First-principles data

When a Zn atom (bonded to 4 O; 3.55 Å from the defect) at an O vacancy holding one H (charge +1; as H on metal; the missing O was bonded to 3 In; nearest metals In at 2.1 Å, In at 2.2 Å, In at 2.9 Å, In at 3.5 Å and Zn at 3.6 Å) in amorphous oxide of In and Zn in the atomic ratio 1:5 is calculated with LAK on r2SCAN geometries (remark: such values missed their lab check; a learned potential made the glass), the quadrupole coupling C_Q of ⁶⁷Zn is 25.2 MHz. When a free pair of neutral boron and tantalum atoms (most stable electronic state found within the spin-unrestricted approach) is calculated with scalar-relativistic r2SCAN, the net number of unpaired spins (0.9 Å apart) is 2, the net number of unpaired spins (1 Å apart) is 2, the net number of unpaired spins (1.1 Å apart) is 2, the net number of unpaired spins (1.2 Å apart) is 2, the net number of unpaired spins (1.3 Å apart) is 2 and the net number of unpaired spins (1.4 Å apart) is 2. We ran RPBE on r2SCAN+rVV10 geometries on single Sc atom on freestanding 1H-WSe<sub>2</sub> monolayer with an Se divacancy formed by removing the top and bottom Se atoms of one column (remark: not checked against measurements) and found that its barrier to pass through the sheet from where it lands is 3.07 eV. We ran HSE06 + Boltzmann transport with a constant mean free path on ScPtIn intermetallic (P-62m, No. 189) (crystal structure from r2SCAN) (remark: not checked against measurements) and found that its transverse orbital magnetoresistance Δρ/ρ (averaged over three axes, with field times mean free path at 100 T nm) is 1.4 %, its transverse orbital magnetoresistance Δρ/ρ (averaged over three axes, with field times mean free path at 1000 T nm) is 29 %, its longitudinal orbital magnetoresistance Δρ/ρ (averaged over three axes, with field times mean free path at 100 T nm) is 0.66 % and its longitudinal orbital magnetoresistance Δρ/ρ (averaged over three axes, with field times mean free path at 1000 T nm) is 10 %. We ran HSE06-D3//r2SCAN+rVV10 on AlCl3 on H-terminated Ge(111), all top-layer Ge dangling bonds capped by H (intact molecule, surface coverage 0.80 nm^-2) (remark: not checked against measurements) and found that its adsorption energy (against half a free Al2Cl6 molecule) is -0.21 eV. We ran HSE06 on r2SCAN geometries on an O atom (bonded to 1 In, 1 Ga and 1 Zn at 1.83 to 2.07 Å) in non-crystalline In–Ga–Zn oxide with [In]:[Ga]:[Zn] = 3:1:2 (defect-free, melt-quenched sample 1) (remark: such values missed their lab check; a learned potential made the glass) and found that its quadrupole coupling C_Q of ¹⁷O is 5.17 MHz. When LaNi4B (P6/mmm) (r2SCAN structure) is calculated with r2SCAN with spin–orbit coupling + Boltzmann transport with a constant relaxation time (remark: the same calculation in r2SCAN missed its lab check on Hall coefficients for a constant mean free path; so anisotropic that a polycrystal's value can lie far from the mean), the ordinary weak-field Hall coefficient at 295 K (negative if electron-like) (field along a) is 2.37 ×10⁻¹⁰ m³/C, the ordinary weak-field Hall coefficient at 295 K (negative if electron-like) (field along c) is 7.70 ×10⁻¹⁰ m³/C and the ordinary weak-field Hall coefficient at 295 K (negative if electron-like) (averaged over directions) is 4.15 ×10⁻¹⁰ m³/C. When the Mg_Cu-B_i pair in Cu (Fm-3m, No. 225) (108-atom host supercell) is calculated with r²SCAN (remark: not checked against measurements; the lone B has another site of nearly the same energy), the binding energy (of the most stable configuration found, positive if they attract) is 0.190 eV.